Computed values

When a top Si atom (originally bonded to 3 O and 1 F) on (101) surface of α-cristobalite SiO₂ with 4.9 F/nm² (periodic surface cell, 1.63 nm² in area) is calculated with r2SCAN+rVV10, the Bader partial charge on the silicon atom is 3.37 e and the d_min(Si–surface) is 1.61 Å.